DFT results

The (001) surface of Er2Pt9Ga3 (I4/mmm) was studied in RPBE (remark: on (001), C next to Pt, O to Ga), where its barrier to splitting gaseous CO2 in RPBE equals 2.26 eV and its transition-state energy for splitting CO2 in RPBE equals 2.26 eV.